Computed values

Compound, Functional, Remark, Computed insulator gap [eV]
amorphous Ti0.9Al0.1O1.19N0.51 on GaN, dielectric-dependent PBE0, a learned potential made the glass, 3.245
a-SiO₂/Si stack, dielectric-dependent PBE0, a learned potential made the glass; this method failed its lab check, 9.830